DFT results

DFT (PBEsol) run on CrRh2 in P63/mmc finished: average volume per atom = 12.8 Å³ per atom
r2SCAN meta-GGA run on orthorhombic Ga1 In1 P2 in Pmn2_1 finished: density = 4.472 g/cc, mean nearest-neighbour (NN) spacing = 2.406 Å, a-axis lattice constant = 3.994 Å, lattice parameter b = 6.976 Å, length of lattice vector c = 6.570 Å, mean P-site bond distance (CN = 4) = 2.462 Å
MEAM (force field) run on dhcp Pd in P6_3/mmc, +0.8% uniaxial strain along [11-20] (remark: without LO-TO splitting) finished: top zone-centre optical mode = 195 cm^-1
r2SCAN meta-GGA run on tetragonal N1 O1 Ta1 in I4_1md, +0.75% biaxial strain in the (001) plane finished: static dielectric constant ε_0 = 35.0
PBE0+SOC run on rhombohedral O6 Sn1 Ti1 Zn2 in R3 (remark: without LO-TO splitting) finished: top zone-centre optical mode = 755 cm^-1
HSE06+D3(BJ) run on monoclinic Hg1 N1 O2 in P2_1/c, at 1.5 GPa (remark: doubtful: it relaxed to a cell whose proportions differ from the given one's by over 8%) finished: calculated direct gap E_g,dir = 3.369 eV
r2SCAN meta-GGA run on ZrPt2Cu in I4/mmm, on the lattice of TiPt2Cu finished: mean nearest-neighbour (NN) spacing = 2.696 Å, mean Zr-site bond distance (CN = 12) = 2.722 Å
HSE06 hybrid DFT run on rhombohedral Cd5 S1 Se3 Te1 in R3m, at 4 GPa finished: average volume per atom = 27.5 Å³ per atom
r2SCAN meta-GGA run on orthorhombic Cu1 V5 in Cmmm finished: lowest optical-branch frequency at the BZ center (negative for an imaginary mode) = 141.8 cm^-1
PET-OMAD-S (machine-learned potential) run on V3Te in Pm-3n finished: polycrystalline shear modulus in the Voigt-Reuss-Hill approximation = 108.7 GPa, isotropic Young's modulus in the Voigt–Reuss–Hill (VRH) scheme = 272.2 GPa, c11 = 357.4 GPa, c12 = 96.08 GPa, c44 = 96.10 GPa, Poisson's ratio (Voigt–Reuss–Hill average) = 0.252
SevenNet-0 (machine-learned potential) run on orthorhombic Re1 Rh2 in Cmcm, +2% biaxial strain in the (010) plane finished: lowest optical-branch frequency at the BZ center (negative for an imaginary mode) = 43.96 cm^-1
HSE06 hybrid DFT run on monoclinic Co2 P2 S1 Se1 in P2_1 (remark: doubtful) finished: CBM effective mass = 1.83 m0
MACE-MPA-0 (machine-learned potential) run on tetragonal La3 Ru1 Zn2 in P4/mmm, -1.6% biaxial strain in the (001) plane finished: E(ε) − E(0) = 1.731 meV per atom, mean in-plane stress σ_∥ (positive = tensile) = -0.666 GPa
DFT (PBEsol) run on monoclinic Ag1 As1 Cl6 Cs1 in C2, -0.5% uniaxial strain along [001] (remark: doubtful: the average over energy may be far from the value at the Fermi level itself, and can even change the other way) finished: N(E) within ~0.2 eV of E_F = 0.571 states/eV per atom
r2SCAN+rVV10 run on trigonal Hf1 S4 Sn1 in P-3m1 finished: calculated direct gap E_g,dir = 2.032 eV
HSE06 hybrid DFT run on MoSi2-type Au2Al, +0.5% biaxial strain in the (001) plane finished: average volume per atom = 16.5 Å³ per atom
r2SCAN meta-GGA run on orthorhombic Al3 As4 Ga5 Sb4 in Amm2, -1.5% uniaxial strain along [100] finished: E(ε) − E(0) = 1.918 meV per atom, uniaxial stress (tension positive) = -1.599 GPa
DFT (PBEsol) run on tetragonal Au1 H5 K2 in I4mm finished: lowest optical-branch frequency at the BZ center (negative for an imaginary mode) = 87.73 cm^-1, mean clamped-ion dielectric constant = 3.505, direction-averaged n(0) = 1.872
DFT (PBEsol) run on cubic Ag2 B1 Pd6 in Fm-3m finished: calculated E_gap = 0.00 eV
r2SCAN meta-GGA run on 211 MAX phase V2AlC, -3% uniaxial strain along [11-20], other dimensions held finished: N(E) within ~0.2 eV of E_F = 0.510 states/eV per atom, E(ε) − E(0) = 12.60 meV per atom, uniaxial stress (tension positive) = -11.58 GPa
MACE-MPA-0 (machine-learned potential) run on TiMn2Ga in Fm-3m finished: formation energy = -0.28 eV per atom
HISS run on rhombohedral Cd5 S2 Se2 Te1 in R3m finished: calculated E_gap = 0.00 eV
MS-PBEl run on Ti4S3O3 in C2 finished: total magnetic moment per atom = 0.08 μB per atom
optB88-vdW run on monoclinic Ge1 Li2 Se4 Th1 in P2/m, on the lattice of Li2ThSnSe4 finished: calculated direct gap E_g,dir = 1.726 eV